Q: What does G0W0@r²SCAN (with r²SCAN's spin-orbit coupling added) give for HfSi2O6 (C2/c)?
A: The calculated least direct gap by G0W0 with spin-orbit coupling is 9.00 eV and the calculated excess of the least direct gap over the band gap by G0W0 with spin-orbit coupling is 0.04 eV.

Task: estimate the G0W0@r²SCAN (with r²SCAN's spin-orbit coupling added) result for In2SeS5 (P1).
Answer: calculated least direct gap by G0W0 with spin-orbit coupling 2.77 eV and calculated excess of the least direct gap over the band gap by G0W0 with spin-orbit coupling 0.00 eV

Q: What does G0W0@r²SCAN give for KHC5O4S2 (P2_1/c)?
A: The calculated least direct gap by G0W0 with spin-orbit coupling is 3.18 eV and the calculated excess of the least direct gap over the band gap by G0W0 with spin-orbit coupling is 0.00 eV.

Q: What does G0W0@r²SCAN (with r²SCAN's spin-orbit coupling added) give for Be2Sn2AsP3 (C2)?
A: The calculated least direct gap by G0W0 with spin-orbit coupling is 1.73 eV and the calculated excess of the least direct gap over the band gap by G0W0 with spin-orbit coupling is 0.10 eV.

Q: What does G0W0@r²SCAN (with r²SCAN's spin-orbit coupling added) give for BeIn2Se4 (I-42m)?
A: The calculated least direct gap by G0W0 with spin-orbit coupling is 2.22 eV and the calculated excess of the least direct gap over the band gap by G0W0 with spin-orbit coupling is 0.00 eV.

Q: What does G0W0@r²SCAN (with r²SCAN's spin-orbit coupling added) give for SrCa(CO3)2 (Pmc2_1)?
A: The calculated least direct gap by G0W0 with spin-orbit coupling is 8.40 eV and the calculated excess of the least direct gap over the band gap by G0W0 with spin-orbit coupling is 0.09 eV.

Q: What does G0W0@r²SCAN (with r²SCAN's spin-orbit coupling added) give for MgZn2P2 (P-3m1)?
A: The calculated least direct gap by G0W0 with spin-orbit coupling is 2.22 eV and the calculated excess of the least direct gap over the band gap by G0W0 with spin-orbit coupling is 0.84 eV.

Task: estimate the G0W0@r²SCAN (with r²SCAN's spin-orbit coupling added) result for olivine lithium zinc bromide.
Answer: calculated least direct gap by G0W0 with spin-orbit coupling 6.31 eV and calculated excess of the least direct gap over the band gap by G0W0 with spin-orbit coupling 0.00 eV

Task: estimate the G0W0@r²SCAN (with r²SCAN's spin-orbit coupling added) result for Sc2Zr5O13 (R3).
Answer: calculated least direct gap by G0W0 with spin-orbit coupling 5.99 eV and calculated excess of the least direct gap over the band gap by G0W0 with spin-orbit coupling 0.12 eV

Q: What does G0W0@r²SCAN (with r²SCAN's spin-orbit coupling added) give for Mg2HgZnSe4 (I-42m)?
A: The calculated least direct gap by G0W0 with spin-orbit coupling is 2.44 eV and the calculated excess of the least direct gap over the band gap by G0W0 with spin-orbit coupling is 0.00 eV.

Q: What does G0W0@r²SCAN (with r²SCAN's spin-orbit coupling added) give for rock-salt strontium telluride (Fm-3m)?
A: The calculated least direct gap by G0W0 with spin-orbit coupling is 3.91 eV and the calculated excess of the least direct gap over the band gap by G0W0 with spin-orbit coupling is 0.83 eV.

Task: estimate the G0W0@r²SCAN (with r²SCAN's spin-orbit coupling added) result for Sn2(BF4)F3 (P2_1/c).
Answer: calculated least direct gap by G0W0 with spin-orbit coupling 7.45 eV and calculated excess of the least direct gap over the band gap by G0W0 with spin-orbit coupling 0.05 eV

Q: What does G0W0@r²SCAN (with r²SCAN's spin-orbit coupling added) give for MgIn2Te4 (I-4)?
A: The calculated least direct gap by G0W0 with spin-orbit coupling is 2.10 eV and the calculated excess of the least direct gap over the band gap by G0W0 with spin-orbit coupling is 0.00 eV.

Task: estimate the G0W0@r²SCAN (with r²SCAN's spin-orbit coupling added) result for Pb5Zr2Ti3O15 (Pmm2).
Answer: calculated least direct gap by G0W0 with spin-orbit coupling 3.81 eV and calculated excess of the least direct gap over the band gap by G0W0 with spin-orbit coupling 0.06 eV

Task: estimate the G0W0@r²SCAN (with r²SCAN's spin-orbit coupling added) result for monoclinic ZrO2 (P21/c).
Answer: calculated least direct gap by G0W0 with spin-orbit coupling 5.62 eV and calculated excess of the least direct gap over the band gap by G0W0 with spin-orbit coupling 0.05 eV

Task: estimate the G0W0@r²SCAN (with r²SCAN's spin-orbit coupling added) result for Hg2GeTe4 (I-4).
Answer: calculated least direct gap by G0W0 with spin-orbit coupling 0.60 eV and calculated excess of the least direct gap over the band gap by G0W0 with spin-orbit coupling 0.00 eV

Task: estimate the G0W0@r²SCAN (with r²SCAN's spin-orbit coupling added) result for HfTiO4 (P21212).
Answer: calculated least direct gap by G0W0 with spin-orbit coupling 4.53 eV and calculated excess of the least direct gap over the band gap by G0W0 with spin-orbit coupling 0.00 eV

Q: What does G0W0@r²SCAN (with r²SCAN's spin-orbit coupling added) give for HgBeSe2 (I-42d)?
A: The calculated least direct gap by G0W0 with spin-orbit coupling is 2.05 eV and the calculated excess of the least direct gap over the band gap by G0W0 with spin-orbit coupling is 0.00 eV.

Task: estimate the G0W0@r²SCAN (with r²SCAN's spin-orbit coupling added) result for CdBeTe2 (I-42d).
Answer: calculated least direct gap by G0W0 with spin-orbit coupling 2.76 eV and calculated excess of the least direct gap over the band gap by G0W0 with spin-orbit coupling 0.00 eV

Task: estimate the G0W0@r²SCAN (with r²SCAN's spin-orbit coupling added) result for Ba2In2O5 (Ima2).
Answer: calculated least direct gap by G0W0 with spin-orbit coupling 2.59 eV and calculated excess of the least direct gap over the band gap by G0W0 with spin-orbit coupling 0.00 eV

Q: What does G0W0@r²SCAN (with r²SCAN's spin-orbit coupling added) give for SrCaSi (Pnma)?
A: The calculated least direct gap by G0W0 with spin-orbit coupling is 1.02 eV and the calculated excess of the least direct gap over the band gap by G0W0 with spin-orbit coupling is 0.02 eV.

Q: What does G0W0@r²SCAN (with r²SCAN's spin-orbit coupling added) give for half-Heusler ZrPdSn?
A: The calculated least direct gap by G0W0 with spin-orbit coupling is 1.36 eV and the calculated excess of the least direct gap over the band gap by G0W0 with spin-orbit coupling is 0.73 eV.

Task: estimate the G0W0@r²SCAN (with r²SCAN's spin-orbit coupling added) result for Ba2Y2O5 (C2/m).
Answer: calculated least direct gap by G0W0 with spin-orbit coupling 5.02 eV and calculated excess of the least direct gap over the band gap by G0W0 with spin-orbit coupling 0.17 eV

Task: estimate the G0W0@r²SCAN (with r²SCAN's spin-orbit coupling added) result for InAl3Sb4 (P-43m).
Answer: calculated least direct gap by G0W0 with spin-orbit coupling 1.48 eV and calculated excess of the least direct gap over the band gap by G0W0 with spin-orbit coupling 0.02 eV

Q: What does G0W0@r²SCAN (with r²SCAN's spin-orbit coupling added) give for TlBrCl (Fmm2)?
A: The calculated least direct gap by G0W0 with spin-orbit coupling is 4.42 eV and the calculated excess of the least direct gap over the band gap by G0W0 with spin-orbit coupling is 0.65 eV.

Q: What does G0W0@r²SCAN (with r²SCAN's spin-orbit coupling added) give for Ca5Al2Sb6 (Pbam)?
A: The calculated least direct gap by G0W0 with spin-orbit coupling is 0.77 eV and the calculated excess of the least direct gap over the band gap by G0W0 with spin-orbit coupling is 0.00 eV.

Q: What does G0W0@r²SCAN (with r²SCAN's spin-orbit coupling added) give for LiTa3O8 (P2_1/c)?
A: The calculated least direct gap by G0W0 with spin-orbit coupling is 5.69 eV and the calculated excess of the least direct gap over the band gap by G0W0 with spin-orbit coupling is 0.08 eV.

Task: estimate the G0W0@r²SCAN (with r²SCAN's spin-orbit coupling added) result for Na2TiTeO6 (R3).
Answer: calculated least direct gap by G0W0 with spin-orbit coupling 5.32 eV and calculated excess of the least direct gap over the band gap by G0W0 with spin-orbit coupling 0.08 eV

Task: estimate the G0W0@r²SCAN (with r²SCAN's spin-orbit coupling added) result for ZnInAsTe (R3m).
Answer: calculated least direct gap by G0W0 with spin-orbit coupling 0.94 eV and calculated excess of the least direct gap over the band gap by G0W0 with spin-orbit coupling 0.00 eV

Task: estimate the G0W0@r²SCAN (with r²SCAN's spin-orbit coupling added) result for Ag2In2Te3S (C2).
Answer: calculated least direct gap by G0W0 with spin-orbit coupling 0.98 eV and calculated excess of the least direct gap over the band gap by G0W0 with spin-orbit coupling 0.00 eV

Q: What does G0W0@r²SCAN give for wadeite-type K2TiSi3O9?
A: The calculated least direct gap by G0W0 with spin-orbit coupling is 6.48 eV and the calculated excess of the least direct gap over the band gap by G0W0 with spin-orbit coupling is 0.02 eV.

Task: estimate the G0W0@r²SCAN (with r²SCAN's spin-orbit coupling added) result for BaNb2V2O11 (R-3m).
Answer: calculated least direct gap by G0W0 with spin-orbit coupling 3.87 eV and calculated excess of the least direct gap over the band gap by G0W0 with spin-orbit coupling 0.00 eV